Calculated properties

Crystal, Case, Functional, Nitrogen-14 hyperfine interaction tensor eigenvalue closest to zero [MHz], ¹⁴N principal hyperfine coupling constant (middle by magnitude) [MHz], Principal ¹⁴N hyperfine coupling constant of largest magnitude [MHz], Core-polarization contribution to the ¹⁴N isotropic hyperfine coupling constant [MHz]
β-silicon nitride, "interstitial Fe, charge 0, spin 1, about S6 symmetry, nucleus: N with 3 Si at 1.73 Å, 3.3 Å from the atom with the most spin, mean of 6 alike", HSE06, -1.83, -2.13, -2.16, 0.04